First-principles data

Formula; Symmetry; System; Method; Remark; Result
NbAl₃; I4/mmm, tetragonal; sodium at the niobium position, rich limits from the elemental reference phases or the onset of spontaneous vacancy formation, neglecting secondary compound phases; RPBE on r2SCAN geometries; not checked against measurements; "solution energy of Na under Nb-rich conditions, relative to bulk Na 3.13 eV; solution energy of Na under Al-rich conditions, relative to bulk Na 1.46 eV"
TiSi₂; Fddd, orthorhombic; Al randomly substituted for Si, 6.2 defects per 100 lattice sites, i.e. 9% of the Si sublattice; r2SCAN on PBEsol geometries; -; electronic density of states at the Fermi energy, N(EF) 0.40 states/(eV atom)
Mo₃Si; Pm-3n, cubic; tungsten hopping between interstitial positions; r2SCAN; -; "Bader charge on W at the saddle point 0.09 e; magnetic moment of W at the transition state 0 μ_B; defect relaxation volume in the saddle-point configuration 27.6 Å^3; minimum W-Mo distance at the transition state 2.45 Å; minimum W-Si distance at the transition state 2.65 Å"
initial complex formed between RhCl(PF₃)₂ and H₂O₂ in the gas phase before protolytic cleavage to Rh(OOH)(PF₃)₂ and HCl; -; spin multiplicity 1; ωB97X-D3(BJ); -; "H–Cl distance (bond formed in the reaction) 2.14 Å; Mayer bond order of the H–Cl bond formed in the reaction 0.12"
B1 MgO with 2 substitutional Zn on the Mg sublattice per 16-formula-unit supercell; -; one quasi-random cell, stress-free, space group Fmmm, pseudocubic axes a ≤ b ≤ c; PBEsol; the same calculation in r2SCAN+rVV10 missed its lab check; "frequency of the a-polarised soft phonon 372 cm⁻¹; b-axis soft-mode frequency 369 cm⁻¹; frequency of the c-polarised soft phonon 369 cm⁻¹; a-axis soft-mode contribution normalized to the a-axis ionic dielectric constant 0.29; fractional soft-mode contribution to ε_ion along b 0.15; soft-mode fraction of the ionic dielectric constant along c 0.15"
low-cristobalite SiO₂ (101) facet terminated by single silanols at 4.9/nm²; -; "C atom (in C8H17N2Ni; bonded to 2 N and C) of the adsorbed product of the step O-H* + Ni(iPr-amd)2 → O-Ni(iPr-amd)* + HiPr-amd (iPr-amd = N,N'-diisopropylacetamidinato), at a coverage of 0.61/nm²"; r2SCAN ΔSCF on r2SCAN+rVV10 geometries; "its lab check passed, but had no case like this; the product may have lower forms; less sure, as electrons probably drifted into a level that the hole pulls down"; C 1s core-level binding energy (CLBE, from the surface's pre-adsorption vacuum level, aligned to one measured peak) 292.42 eV
first transition state of the Si-N bond-breaking wet-etch reaction between aqueous NH₃ and Si(NHSiH₃)₃-NH₂ (SiN_x cluster model); -; "3 further explicit waters, etchant at 1 mol/L, associative path; at this point: Si-O forms and H transfer"; ωB97M-V/SMD//B3LYP-D4; -; "Wiberg bond order between the central Si and the leaving N 0.72; IAO charge on the central Si atom 1.69 e; IAO-derived partial atomic charge on the N being displaced -0.99 e; Wiberg bond index of the forming Si–O bond 0.30"
CH₃CH(CH₃)NCH_ads → CH₃C(CH₃)NCH_ads + H_ads on aluminum-terminated NiAl(100); -; -; rev-vdW-DF2; this method missed its lab check; transition-state energy relative to the adsorbed reactant 1.02 eV
electron-impact appearance of SiCl₂⁺ from gaseous SiCl₂(thf), with neutral THF and 2 e⁻ as co-products; -; thf: tetrahydrofuran; CCSD(T)//ωB97X-D3(BJ); not checked against measurements; thermochemical threshold Eth(0 K) 10.44 eV
amorphous InGaZnO_x (In/Ga/Zn molar ratio 3/1/1); -; "O atom (bonded to 3 In and 1 Zn; 3.60 Å from the defect) at interstitial H (charge -1; as H on metal; nearest metals In at 1.9 Å, In at 2.2 Å, Ga at 2.8 Å, Zn at 2.9 Å and In at 2.9 Å)"; LAK on r2SCAN geometries; "such values missed their lab check; a learned potential made the glass; usually not the lowest form at this charge; the sign means little, as η is near 1"; ¹⁷O quadrupolar coupling constant C_Q -2.56 MHz
MgZn₇Se₈; F-43m, cubic; cobalt at the zinc position, ordered-alloy cell, site 4b, Se coordination number 4, mean interatomic distance to these Se atoms 2.47 Å; r2SCAN; -; "number of unpaired electrons in the 0 charge state 3; number of unpaired electrons in the -1 charge state 2; local magnetic moment on the Co atom in charge state 0, within its PAW sphere 2.44 μ_B; local magnetic moment on the Co atom in charge state -1, within its PAW sphere 1.88 μ_B"
bond-breaking step HCHO* → CH₂* + oxygen adatom on ruthenium (0001) with a preadsorbed CH₃ density of 5.9 nm⁻²; -; simulation cell of 1.02 nm² in the surface plane; harmonic transition-state theory on r2SCAN+rVV10//rev-vdW-DF2; "the same calculation in rev-vdW-DF2 missed its lab check on clean surfaces' barriers; any barrier to entering the layer is left out"; log10(reaction probability per collision from the gas) at 300 °C, site blocking by the layer ignored -1.5